Calculated properties

Calculations on a Ga atom (bonded to 5 O at 1.85 to 2.00 Å) in amorphous InGaZnO4 of low density (4.75 g/cm³) (defect-free, quenched sample 1) with HSE06 on r²SCAN geometries (remark: such values missed their lab check; a learned potential made the glass) yield a nuclear quadrupole coupling constant C_Q of ⁷¹Ga of 17.6 MHz.

Calculations on a Ga atom (bonded to 5 O at 1.80 to 2.20 Å) in amorphous InGaZnO_x (In/Ga/Zn molar ratio 2/1/2) (defect-free, quenched sample 2) with HSE06 on r²SCAN geometries (remark: such values missed their lab check; a learned potential made the glass; the sign means little, as η is near 1) yield a nuclear quadrupole coupling constant C_Q of ⁷¹Ga of 28.1 MHz.

With HSE06 on r²SCAN geometries, we obtain for a Ga atom (bonded to 4 O; 3.86 Å from the defect) at an O vacancy holding one H (charge +1; as H on metal; the missing O was bonded to 3 Ga; nearest metals Ga at 1.8 Å, Ga at 2.0 Å, Ga at 2.3 Å, Ga at 3.1 Å and Ga at 3.2 Å) in Ga2O3 in the amorphous phase (remark: such values missed their lab check; a learned potential made the glass) a nuclear quadrupole coupling constant C_Q of ⁷¹Ga of 6.3 MHz.

Calculations on a Ga atom (bonded to 4 O; to 5 O without the defect; 2.45 Å from the defect) at an O vacancy (charge +2; the missing O was bonded to 3 In and 1 Ga; nearest metals In at 2.2 Å, In at 2.3 Å, In at 2.4 Å, Ga at 2.4 Å and In at 3.1 Å) in amorphous InGaZnO_x (In/Ga/Zn molar ratio 4/1/1) with LAK on r²SCAN geometries (remark: such values missed their lab check; a learned potential made the glass) yield a nuclear quadrupole coupling constant C_Q of ⁷¹Ga of 10.5 MHz.

Calculations on a Ga atom (bonded to 4 O and 1 H; to 5 O without the defect; 1.82 Å from the defect) at an O vacancy holding one H (charge +1; as H on metal; the missing O was bonded to 4 Ga; nearest metals Ga at 1.8 Å, Ga at 2.0 Å, Ga at 2.2 Å, Ga at 2.2 Å and Ga at 3.3 Å) in amorphous In-Ga-O with In:Ga = 1:2 with r2SCAN (remark: such values missed their lab check; a learned potential made the glass) yield a nuclear quadrupole coupling constant C_Q of ⁷¹Ga of -14.9 MHz and a quadrupolar asymmetry parameter η_Q of 0.76.

Calculations on a Ga atom (bonded to 5 O; 3.48 Å from the defect) at an O vacancy holding two H (charge 0; as two H on metals; the missing O was bonded to 1 In and 2 Ga; nearest metals Ga at 1.9 Å, Ga at 2.0 Å, In at 2.2 Å, In at 3.2 Å and Ga at 3.2 Å) in amorphous In-Ga oxide (In:Ga = 1:1) with LAK on r²SCAN geometries (remark: such values missed their lab check; a learned potential made the glass) yield a nuclear quadrupole coupling constant C_Q of ⁷¹Ga of -25.2 MHz.

Calculations on a Ga atom (bonded to 4 O; 3.42 Å from the defect) at interstitial H (charge -1; as H on metal; nearest metals In at 2.0 Å, In at 2.0 Å, In at 2.3 Å, Zn at 3.0 Å and Zn at 3.0 Å) in amorphous InGaZnO_x (In/Ga/Zn molar ratio 4/2/3) with LAK on r²SCAN geometries (remark: such values missed their lab check; a learned potential made the glass; usually not the lowest form at this charge; includes a lasting rearrangement of the glass) yield a nuclear quadrupole coupling constant C_Q of ⁷¹Ga of 20.7 MHz.